Computed values

r2SCAN meta-GGA predicts that InAg3F8 (No. 1) has an electrons per atom (filled shells, F 2p) of 5.6 and a band centre from the valence band top (filled shells, F 2p) of -3.58 eV.
r2SCAN meta-GGA gives NiCuAs6 (C2/m) an electrons per atom (filled shells, As 4p) of 3.4 and a band centre from the Fermi level (filled shells, As 4p) of -3.89 eV.
r2SCAN meta-GGA predicts that Pd2Au5Al (Pbam) has an electrons per atom (filled shells, Pd 4d) of 9.4, a band centre from the Fermi level (filled shells, Pd 4d) of -2.85 eV, an electrons per atom (filled shells, Au 5d) of 9.7, a band centre from the Fermi level (filled shells, Au 5d) of -4.49 eV, an electrons per atom (filled shells, Al 3p) of 2.2 and a band centre from the Fermi level (filled shells, Al 3p) of -4.47 eV.
r2SCAN meta-GGA predicts that Ni7MnAs2 (No. 139) has an electrons per atom (filled shells, Mn 3d) of 5.6, a band centre from the Fermi level (filled shells, Mn 3d) of -2.75 eV, an electrons per atom (filled shells, Ni 3d) of 8.9, a band centre from the Fermi level (filled shells, Ni 3d) of -2.08 eV, an electrons per atom (filled shells, As 4s) of 1.6 and a band centre from the Fermi level (filled shells, As 4s) of -12.74 eV.
r2SCAN meta-GGA predicts that Y3Pd2Au (P21/m) has an electrons per atom (filled shells, Y 4d) of 2.0, a band centre from the Fermi level (filled shells, Y 4d) of -2.23 eV, an electrons per atom (filled shells, Pd 4d) of 9.3, a band centre from the Fermi level (filled shells, Pd 4d) of -3.34 eV, an electrons per atom (filled shells, Au 5d) of 9.5 and a band centre from the Fermi level (filled shells, Au 5d) of -5.39 eV.
r2SCAN meta-GGA gives Li2MgPb (Fm-3m) an electrons per atom (filled shells, Pb 6s) of 1.7, a band centre from the Fermi level (filled shells, Pb 6s) of -8.78 eV, an electrons per atom (filled shells, Pb 6p) of 4.1 and a band centre from the Fermi level (filled shells, Pb 6p) of -2.13 eV.
r2SCAN meta-GGA gives Tl5Pu4Li (No. 123) an electrons per atom (filled shells, Pu 6d) of 2.2, a band centre from the Fermi level (filled shells, Pu 6d) of -2.33 eV, an electrons per atom (filled shells, Pu 5f) of 5.5, a band centre from the Fermi level (filled shells, Pu 5f) of -0.87 eV, an electrons per atom (filled shells, Tl 6s) of 1.2 and a band centre from the Fermi level (filled shells, Tl 6s) of -6.53 eV.
r2SCAN meta-GGA gives InZnPdMg (No. 47) an electrons per atom (filled shells, Pd 4d) of 9.5, a band centre from the Fermi level (filled shells, Pd 4d) of -3.45 eV, an electrons per atom (filled shells, Zn 3d) of 10, a band centre from the Fermi level (filled shells, Zn 3d) of -7.93 eV, an electrons per atom (filled shells, In 5s) of 1.4 and a band centre from the Fermi level (filled shells, In 5s) of -6.35 eV.